DFT results

wurtzite indium phosphide [P63mc], -3% biaxial strain parallel to (10-10) by GFN1-xTB (tight binding) => E_strain 17.62 meV/atom, average in-plane normal stress (+ tensile, − compressive) -3.534 GPa